Computed values

zinc-blende GaAs (space group F-43m), H-vacancy pair (H_i–V_Ga), N↑ − N↓ equivalent to 1 μB at q = -1 and 0 μB at q = -2 by HSE06 hybrid DFT (remark: from an extrapolated curve; such barriers missed their lab check, and real ones can be far lower) → classical hole trapping barrier from configuration-coordinate potential energy curves, defect charge -2 before capture 0.34 eV
6-atom Mn nanocluster on the clean (10-10) face of wurtzite-type ZnO, minimum-energy configuration found, non-reacted with the surface by DFT (PBEsol) (remark: the same calculation in r2SCAN+rVV10 missed its lab check; the intact adatom is only metastable; a larger cell may hold a lower, longer shape) → −E_form per atom of the adsorbed cluster, relative to isolated adatoms (positive = stable) 0.28 eV, energy to remove one atom from the cluster as an isolated adatom 0.20 eV
gas-phase dissociation Hnacnac → CH3NC(CH3)CHC(CH3)NH + CH3, parent molecule: N,N'-dimethyl-2,4-pentanediimine (enamine) by CCSD(T)//ωB97X-D3(BJ) (remark: not checked against measurements) → BDE at 0 K 3.07 eV
gaseous Tb(C5H4SiMe3)3 (C5H4SiMe3 has SMILES C[Si](C)(C)c1cc[cH-]c1), from the crystal with space group Pbca, 8 formula units per primitive cell by rev-vdW-DF2 → magnitude of the molecular dipole 0.41 D, mean bond length ⟨d(Tb–C)⟩ 2.699 angstrom
an N dangling bond (backed by two Si) with added H near the interface of Si3N4 on the polar faces of Al0.25Ga0.75N, 2.6 Å into the amorphous Si3N4 from interface 2, the N face, (000-1), of Al0.25Ga0.75N against Si3N4 by HSE06 hybrid DFT (remark: one site in one model; a lower structure may be missing; not checked against measurements) → EB for H relative to H_i 5.7 Å into a-Si3N4 (EF at Al0.25Ga0.75N midgap, EB > 0 bound) 1.18 eV
H2O impurity (one molecule, intact or as two OH) in amorphous 1:1:4 In-Ga-Zn oxide, average over sites adjacent to voids by r2SCAN meta-GGA (remark: a learned potential made the glass; not checked against measurements, and a related check on crystals missed) → energy change on splitting the molecule into two hydroxyl groups -0.52 eV
an O vacancy with added F near the interface of amorphous La2O3 on amorphous SiO2, 0.5 Å into the amorphous La2O3 from interface 1 by TASK (remark: one site in one model; includes a wider rearrangement of the stack; the same calculation in HSE06 missed its lab check) → thermodynamic charge-state transition energy (+1/-1) measured from the valence band top of amorphous La2O3 3.30 eV
Si0.5Ge0.5(100)-(2×1) with the single dangling bond of every dimer atom passivated by H, band of the bend of SiH bonded to three Ge (2 modes per cell) at the reacting site after the step Si-H* + Hf(NMe2)4 → Si-Hf(NMe2)3* + HNMe2, 1.2 nm² surface cell by rev-vdW-DF2 (remark: not checked against measurements; one random arrangement of the alloy; the product may have lower forms) → IR intensity per cell from the dynamic dipole normal to the surface 0.4 km/mol